Computed values

At the rev-vdW-DF2 level, the reaction MoOCl4* + Si* → MoOCl3* + SiCl* on Mo(110) (remark: this method puts whole depositions too far uphill) shows an energy of reaction with all species adsorbed separately of -0.20 eV.
At the ωB97M-V//r2SCAN+rVV10 level, the reaction [CH3O3S]* + HfCp(NMe2)3 → NMe2* + [CH3O3S]Hf(C5H5)(NMe2)2 (HfCp(NMe2)3 = (cyclopentadienyl)tris(dimethylamido)hafnium) at a full inhibitor layer of methanesulfonic acid (bound by MeSO3H + OH* → CH3SO3* + H2O; 3.4 per nm²) on a-SiO₂ slab with 4.1 surface OH per nm² (in-plane cell area 1.45 nm²) (remark: not checked against measurements; one patch of a glass that a learned potential made; the slab has a lower form) shows a ΔE_r for forming the adsorbed products from the non-interacting reactants of -1.64 eV and an overall reaction energy, separated reactants to separated products of -0.59 eV.
At the rev-vdW-DF2 level, CCHCHCHC(a) → CHCHCHC(a) + C(a), Mo₃Si(110), Si termination (remark: not checked against measurements) shows an energy of reaction with all species adsorbed separately of 0.72 eV.
According to rev-vdW-DF2, the reaction CH3CH2C* → CH3CHC* + H* on Si-terminated TaSi2(10-12) (remark: not checked against measurements) has an energy of reaction with all species adsorbed separately of 0.06 eV.
At the rev-vdW-DF2 level, the reaction HMe-amd* → Me-amd* + H* on Al-terminated θ-CuAl2(001) (HMe-amd: N,N'-dimethylacetamidine, Me-amd: N,N'-dimethylacetamidinate) (remark: not checked against measurements) shows an energy of reaction with all species adsorbed separately of -0.14 eV.
At the RPBE//rev-vdW-DF2 level, the reaction CH4* → CH3* + H* on Si/Ti-terminated C54-TiSi2(131) (axes a < b < c) (remark: not checked against measurements) shows an energy of reaction with all species adsorbed separately of 0.51 eV.
At the RPBE//rev-vdW-DF2 level, the reaction SiHCH3* → CH3* + SiH* on Ru/Si-terminated CsCl-type RuSi(110) (remark: not checked against measurements) shows an energy of reaction with all species adsorbed separately of 0.98 eV.
At the optB88-vdW//rev-vdW-DF2 level, breakdown of Rh(CH₃)(PF₃)₂ already adsorbed on rhodium (111) into Rh(PF₃)₂* and CH₃* (remark: this method puts whole depositions too far uphill) shows an energy of reaction with all species adsorbed separately of 0.03 eV.